Simulation summary

[rev-vdW-DF2] Si2H2Cl4 (No. 14) (remark: doubtful: it includes the strain energy of another functional's geometry): E_form = -0.85 eV/atom
[PET-OMat-S (machine-learned potential)] Mg4PdAg2 (No. 166): E_form = -0.33 eV/atom